DFT results

wurtzite AlN (P63mc), Br on N's site, charge +2, no free-carrier scattering, 1e20 defects/cm³, 300 K, relaxation-time approximation; r2SCAN + T-matrix and Boltzmann transport (remark: this method missed its lab check on dopants that give free carriers; the defect's scattering is probably a little low); phonon frequency (below which 50% of the heat is carried) 2.9 THz; phonon mean free path (below which 50% of the heat is carried) 450 nm
aluminum arsenide, Se dopant on an As site, charge state +1, free-carrier scattering neglected, defect concentration 1 × 10²⁰ cm⁻³, T = 300 K, RTA; r2SCAN + T-matrix and Boltzmann transport (remark: this method missed its lab check on dopants that give free carriers; the defect's scattering is probably a little low; the change in the bonds probably reaches beyond the atoms calculated); phonon frequency (below which 50% of the heat is carried) 2.4 THz; phonon mean free path (below which 50% of the heat is carried) 330 nm